optB88-vdW run on In3AlAs4 [R-3m], neutral Al-on-In antisite (site 1 of 2), 32-atom cell finished: electronic density of states near the Fermi level (within about 0.4 eV) = 0.480 states/eV per atom